Calculated properties

| crystal | symmetry | method | ΔH_f [eV/atom] |
|---|---|---|---|
| CrSi3Ta4 | I4/mcm | DFT-r2SCAN | -0.6 |